MnP-type NiSi(010) with one adsorbed H atom per cell, 114 Å² surface cell | r2SCAN | mean Si-H bond length between added atoms and substrate: 1.49 Å